DFT results

formula & symmetry & case & method & result \\
\hline
(101̄0) hexagonal nickel(II) telluride surface & - & t_film = 10.3 Å & DFT (PBEsol) & mean distance to the nearest neighbour 2.564 Å; distance between the film's outermost nuclei 8.992 Å; shortest distance between two atoms 2.517 Å \\
hexagonal CdSe₃Zn₂ & P6₃mc, No. 186 & - & DFT (r2SCAN) & computed band gap 1.36 eV \\